Simulation summary

ZnGaON (010) surface (Pca2₁, orthorhombic) | r²SCAN | ionization potential (IP): 5.61 eV
Rb3SnBr6 (R-3), (01-12) surface | r²SCAN | ionization potential (IP): 4.83 eV
Ag₅GeO₄ (102̄) surface (P2₁/c, monoclinic) | r²SCAN | ionization potential (IP): 5.79 eV
CsCuS4 (P212121), (001) surface | r2SCAN+rVV10 | ionization potential (IP): 3.86 eV
NaNdO2 (I41/amd), (001) surface | r²SCAN (remark: 4f levels left out) | ionization potential (IP): 3.76 eV
MgCN₂ (011̄2) surface (R3̄m, rhombohedral) | r²SCAN | ionization potential (IP): 5.67 eV
MgP2 (C2/c), (11-1) surface | r²SCAN | ionization potential (IP): 4.43 eV
sanmartinite (ZnWO₄), (010) surface plane | r2SCAN+U+rVV10 | ionization potential (IP): 7.43 eV
Tl₂B₂Se₇ (111̄) surface (C2/c, monoclinic) | r²SCAN | ionization potential (IP): 4.91 eV
Pb₃(AsO₄)₂ (100) surface (P2₁/c, monoclinic) | r²SCAN | ionization potential (IP): 5.78 eV
BaZnPF (P4/nmm), (102) surface | r²SCAN | ionization potential (IP): 3.46 eV
weberite-type Ho₃TaO₇ (011) surface | r²SCAN (remark: 4f levels left out) | ionization potential (IP): 6.47 eV
SrCeO3 (Pnma), (112) surface | r²SCAN | ionization potential (IP): 5.51 eV
Cd₃ZnO₄ (210) surface (Pmn2₁, orthorhombic) | r²SCAN | ionization potential (IP): 5.68 eV
Ba2PbGeO5 (P21), (001) surface | r²SCAN | ionization potential (IP): 3.57 eV
Ag₂CdSiSe₄ (001) surface (I4̄2m, tetragonal) | r2SCAN+rVV10 | ionization potential (IP): 5.13 eV
BiSbS3 (Pnma), (100) surface | r2SCAN+rVV10 | ionization potential (IP): 5.61 eV
BaCaTe₂ (101̄4) surface (R3̄m, rhombohedral) | r2SCAN+rVV10 | ionization potential (IP): 4.60 eV
Bi₂Si₂O₇ (100) surface (P2₁/c, monoclinic) | r²SCAN | ionization potential (IP): 4.21 eV
rock-salt SnTe (100) surface (Fm3̄m, cubic) | r2SCAN+rVV10 | ionization potential (IP): 4.15 eV
NaInCl₄ (110) surface (Pbcn, orthorhombic) | r2SCAN+rVV10 | ionization potential (IP): 7.81 eV
beta-BaB₄O₇ (101) surface | r²SCAN | ionization potential (IP): 6.31 eV
Cd₃O₂S (110) surface (Cmc2₁, orthorhombic) | r²SCAN | ionization potential (IP): 6.37 eV
Cu₄TiTe₄ (101) surface (I4̄2m, tetragonal) | r²SCAN | ionization potential (IP): 4.79 eV
ZnGa₂O₄ (101̄0) surface (R3̄, rhombohedral) | r²SCAN | ionization potential (IP): 6.70 eV
Ba₇B₄Se₁₃ (010) surface (C2/c, monoclinic) | r2SCAN+rVV10 | ionization potential (IP): 4.65 eV
Gd₂MoO₆ (421̄) surface (C2/c, monoclinic) | r2SCAN+rVV10 | ionization potential (IP): 6.33 eV
Ag₂MgSnTe₄ (001) surface (I4̄2m, tetragonal) | r²SCAN | ionization potential (IP): 5.25 eV
CdZnTe₂ (110) surface (I4̄2d, tetragonal) | r2SCAN+rVV10 | ionization potential (IP): 5.48 eV
Al₂SiSe (110) surface (I4̄2d, tetragonal) | r²SCAN | ionization potential (IP): 5.31 eV
Zn₄Te₃Se (102) surface (I4̄2m, tetragonal) | r2SCAN+rVV10 | ionization potential (IP): 5.52 eV
Na3VO4 (Pmn21), (110) surface | r²SCAN | ionization potential (IP): 5.13 eV